{"formula": "In-Ga-Zn oxide (amorphous, 1:3:2 metal atomic ratio)", "case": "O atom (bonded to 1 In, 1 Ga and 2 Zn at 1.87 to 2.24 Å), pristine structure from quench run 8", "xc": "HSE06 on r2SCAN geometries", "remark": "such values missed their lab check; a learned potential made the glass", "¹⁷O quadrupole coupling C_Q (eQV_zz/h) [MHz]": -1.46}
{"formula": "In-Ga-Zn oxide (amorphous, 2:1:3 metal atomic ratio)", "case": "O atom (bonded to 1 In and 3 Zn; 3.67 Å from the defect) at interstitial H (charge -1; as H on metal; nearest metals In at 1.8 Å, Ga at 1.9 Å, Zn at 2.5 Å, Zn at 3.2 Å and In at 3.3 Å)", "xc": "r2SCAN", "remark": "such values missed their lab check; a learned potential made the glass; usually not the lowest form at this charge; includes a lasting rearrangement of the glass; the sign means little, as η is near 1", "¹⁷O quadrupole coupling C_Q (eQV_zz/h) [MHz]": -2.26, "electric field gradient asymmetry parameter": 0.92}
{"formula": "amorphous Ga-Zn-O with Ga:Zn = 1:2", "case": "O atom (bonded to 1 Ga and 3 Zn at 1.90 to 2.30 Å) (the higher in coupling of 2 such), pristine structure from quench run 5", "xc": "r2SCAN", "remark": "such values missed their lab check; a learned potential made the glass", "¹⁷O quadrupole coupling C_Q (eQV_zz/h) [MHz]": 4.88, "electric field gradient asymmetry parameter": 0.22}
{"formula": "amorphous In-Zn-O with In:Zn = 1:3", "case": "O atom (bonded to 1 In and 3 Zn at 1.95 to 2.08 Å) (the higher in coupling of 2 such), pristine structure from quench run 5", "xc": "HSE06 on r2SCAN geometries", "remark": "such values missed their lab check; a learned potential made the glass", "¹⁷O quadrupole coupling C_Q (eQV_zz/h) [MHz]": 2.21}